{"compound": "TaLaSbO", "space_group": "P4/nmm", "method": "HSE03+SOC", "calculated Eg [eV]": 0.0}
{"compound": "Cd₃MgSeTe₂S", "space_group": "Pm", "method": "WC", "calculated Eg [eV]": 0.4}
{"compound": "WTaSe₃Te", "space_group": "P3m1", "system": "[0001], [1-100] shear strain component = +1.5%", "method": "HSE06+D3(BJ)", "calculated Eg [eV]": 0.0}
{"compound": "SnCu₂Ag₂", "space_group": "I4mm", "method": "HSE06 hybrid DFT", "calculated Eg [eV]": 0.0}
{"compound": "Ti4Zn", "space_group": "I4/mmm", "system": "-1.2% biaxial strain in the (100) plane", "method": "HSEsol", "calculated Eg [eV]": 0.0}
{"compound": "InAgTe₂O₈", "space_group": "C2/m", "method": "HSE03", "calculated Eg [eV]": 1.7}
{"compound": "BiAgBa", "space_group": "P-6m2", "method": "HSE06 hybrid DFT", "calculated Eg [eV]": 0.0}
{"compound": "Al₂MgSe₄", "space_group": "I-42m", "system": "+3% (001) biaxial strain", "method": "GW (G0W0 from r2SCAN)", "calculated Eg [eV]": 3.6}
{"compound": "ordered Zr₀.₇₅Ti₀.₂₅O₂", "space_group": "P-43m", "system": "+0.8% (001) biaxial strain", "method": "DFT-LDA", "calculated Eg [eV]": 3.3}
{"compound": "Al₅Hf", "space_group": "Cmmm", "system": "-1% strain applied along the [001] axis", "method": "TPSS", "calculated Eg [eV]": 0.0}
{"compound": "Be₂Hg₂SSe₃", "space_group": "P3m1", "system": "at the lattice parameters of Cd₂Be₂SSe₃", "method": "B3LYP", "calculated Eg [eV]": 1.4}
{"compound": "Pt₃ZrSi₂", "space_group": "P6/mmm", "method": "HISS", "calculated Eg [eV]": 0.0}